DFT results

Task: estimate the r2SCAN+rVV10 with HSE06 band edges result for a tetragonal TaAs(103)/rhombohedral ZnTiO₃(10-14) Schottky contact (remark: this method failed a lab check: a barrier's change between two metals on one substrate).
Answer: electron barrier 0.778 eV and hole barrier 3.98 eV

Q: What does r2SCAN+rVV10 give for I4/mmm In(001) on P63/mmc Ti2InN(10-10)?
A: The work of separation is 1.42 J/m², the shortest distance across is 2.52 Å and the contact potential is 0.0728 eV.